Computed values

monolayer of AlInTe3 adopting the α-In2Se3 structure, layer sequence Te–In–Te–Al–Te from top to bottom, relative to the polar form with its fourfold metal at the bottom, polarity-reversed form, own relaxed lattice
functional: PBEsol
remark: not checked against measurements; the gap closes away from the polar form, so it's sensitive to the k-mesh
total energy minus that of the polar structure: -87.77 meV per 5-atom cell

monolayer of GaInSe3 adopting the α-In2Se3 structure, layer sequence Se–In–Se–Ga–Se from top to bottom, AbCaB phase, octahedral–octahedral, middle anion central, independently optimized lattice, zero at the polar form with the fourfold cation beneath
functional: r2SCAN+rVV10
remark: not checked against measurements
total energy minus that of the polar structure: 469.06 meV per 5-atom cell